First-principles data

Compound  Space group  Case  Theory  Hole drift mobility along the second-best axis at T = 600 K from AMSET [cm²/(V s)]  Relative contribution of polar optical phonons to hole scattering in the pure crystal at 600 K [%]  Fröhlich scattering rate for holes in the pristine material at 600 K [per ps]  Hole drift mobility μ computed using AMSET at a carrier density of 10¹⁹ cm⁻³ and 600 K [cm²/(V s)]  p-type conductivity at p = 10¹⁹ cm⁻³ and 600 K (AMSET) [S/cm]  Maximum p-type power factor along the best axis at 600 K from AMSET [μW/(cm K²)]
Cd2SbAs  P21/c  temperature: 600, carriers: holes, doping: 19  r²SCAN  68  97  65.5  66  160  28.7